First-principles data

| Compound | Space group | Case | Theory | Quadrupole coupling eQVzz/h of ⁶⁷Zn [MHz] | Net spin on the atom (in its Voronoi cell) [electrons] |
|---|---|---|---|---|---|
| wurtzite ZnO | P63mc | Bi on Zn's site, charge +2, spin 1/2, about C3v symmetry, nucleus: Zn with 4 O at 1.93 to 2.08 Å, 2.08 Å from the atom with the most spin, mean of 3 alike | r2SCAN on HSE06 geometries | 23.5 | 0.003 |